DFT results

the gas-phase dissociation Se(NCO)2⁺ → Se(NCO) + NCO⁺ / ωB97M-V//ωB97X-D3(BJ) (remark: not checked against measurements) / D(0 K) 5.31 eV